First-principles data

Calculations on Se (Pm3̄m, no. 221) with PBE+D2 (remark: doubtful) yield an energy relative to the C2/m structure of 4.94 meV/atom. With HSE06@PBE, we obtain for SnZr₂GeO₈ (Cmm2, no. 35) a calculated band gap of 4.4 eV. With EAM (force field), we obtain for CoW₇ (Cmmm, no. 65) a volume of 16 Å³/atom. With DFT (PBEsol), we obtain for Al₄PAs₃ (Pmm2, no. 25) ((001) in-plane biaxial strain of +3%) a lattice constant a of 4.099 Å, a lattice constant b of 8.199 Å, a lattice constant c of 5.445 Å, a density of 3.300 g/cm³, a mean distance to the nearest neighbour of 2.440 Å and a shortest distance from As to its first shell of neighbours of 2.474 Å.